First-principles data

When orthorhombic PtSi (space group Pnma, orthorhombic) is calculated with DFT (PBE), the density of electronic states g(E) within roughly 0.4 eV on either side of the Fermi level is 0.248 states/eV per atom.
When TlBS<sub>3</sub> (010) (space group P2<sub>1</sub>/c, monoclinic) (film 17.6 angstroms in thickness) is calculated with HSE06@PBE, the ionization energy is 5.34 eV.
We ran r2SCAN meta-GGA on Ta<sub>3</sub>Ti (space group Fm-3m, cubic) and found that its atomic volume is 17.8 Å3/atom.
When wurtzite BN (11-20) (film 8.9 angstroms in thickness) is calculated with HSE06@PBE, the ionization energy is 7.52 eV.